Simulation summary

When KUSbO6 in Ima2 is calculated with r2SCAN shifted to the HSE06 gap, the refractive index at 589 nm (along a) is 1.93, the refractive index at 589 nm (along b) is 1.91 and the refractive index at 589 nm (along c) is 1.98.
We ran r2SCAN shifted to the HSE06 gap on Ag2HgSiS4 in I-42m and found that its refractive index at 589 nm (across c) is 2.77 and its refractive index at 589 nm (along c) is 2.81.
We ran r2SCAN+rVV10 shifted to the HSE06 gap on NaCdAlCl6 in P312 and found that its refractive index at 589 nm (across c) is 1.79 and its refractive index at 589 nm (along c) is 1.75.
We ran r2SCAN shifted to the HSE06 gap on CsRbCaH4 in I4mm and found that its refractive index at 589 nm (across c) is 1.73 and its refractive index at 589 nm (along c) is 1.72.
When Ga2Se2S in I41md is calculated with r2SCAN+rVV10 shifted to the HSE06 gap, the refractive index at 589 nm (across c) is 2.47 and the refractive index at 589 nm (along c) is 2.45.
We ran r2SCAN+rVV10 shifted to the HSE06 gap on RbKMoSe4 in P21/m and found that its refractive index at 589 nm (at 37° from c) is 3.29, its refractive index at 589 nm (at 17° from a) is 3.51 and its refractive index at 589 nm (along b) is 3.86.
When TlInGa2F8 in P-3m1 is calculated with r2SCAN shifted to the HSE06 gap, the refractive index at 589 nm (across c) is 1.56 and the refractive index at 589 nm (along c) is 1.55.
We ran r2SCAN+U shifted to the HSE06 gap on BaAgFeF7 in Cc and found that its refractive index at 589 nm (nearly perpendicular to the ab plane) is 1.56, its refractive index at 589 nm (along b) is 1.69 and its refractive index at 589 nm (at 5° from a) is 1.71.
When Rb2SnP2 in Ibam is calculated with r2SCAN+rVV10 shifted to the HSE06 gap, the refractive index at 589 nm (along a) is 2.53, the refractive index at 589 nm (along b) is 2.58 and the refractive index at 589 nm (along c) is 2.89.
We ran r2SCAN+U shifted to the HSE06 gap on KMnHP3O10 in C2/c and found that its refractive index at 589 nm (nearly perpendicular to the bc plane) is 1.55, its refractive index at 589 nm (along b) is 1.66 and its refractive index at 589 nm (at 6° from c) is 1.69.
When CoF3 in I4/mcm is calculated with r2SCAN+U shifted to the HSE06 gap, the refractive index at 589 nm (across c) is 1.68 and the refractive index at 589 nm (along c) is 1.63. Measurements on CoF3 (R-3c) find a refractive index of 1.703 (at 589 nm, in the basal plane) and a refractive index of 1.726 (at 589 nm, along c).
When Cs4PdGe2O7 in P-1 is calculated with r2SCAN shifted to the HSE06 gap, the refractive index at 589 nm (at 34° from b) is 1.69, the refractive index at 589 nm (at 26° from a) is 1.71 and the refractive index at 589 nm (at 49° from c) is 1.80.
We ran r2SCAN+U shifted to the HSE06 gap on CuMg14CoO16 in Pmmm and found that its refractive index at 589 nm (along a) is 1.95, its refractive index at 589 nm (along b) is 1.74 and its refractive index at 589 nm (along c) is 1.70.
When KAlTe2 in C2/c is calculated with r2SCAN+rVV10 shifted to the HSE06 gap, the refractive index at 589 nm (perpendicular to the ab plane) is 2.41, the refractive index at 589 nm (along a) is 2.47 and the refractive index at 589 nm (along b) is 2.47.
When PbYbF5 in C2/c is calculated with r2SCAN shifted to the HSE06 gap, the refractive index at 589 nm (at 42° from c) is 1.61, the refractive index at 589 nm (at 46° from a) is 1.63 and the refractive index at 589 nm (along b) is 1.63.
When NaY2AgS4 in Imma is calculated with r2SCAN shifted to the HSE06 gap, the refractive index at 589 nm (along a) is 2.49, the refractive index at 589 nm (along b) is 2.48 and the refractive index at 589 nm (along c) is 2.48.